Calculated properties

Task: estimate the a learned potential result for Li2CoSnO4 [P2/c] (pair: Co Li).
Answer: cost of the cheapest exchange of two atoms by a learned potential, in cells that it relaxed and DFT didn't 0.33 eV and height of the lowest other order in the smallest cells, or in any if it lies clearly below the crystal, by a learned potential, in cells that it relaxed and DFT didn't 6 meV per atom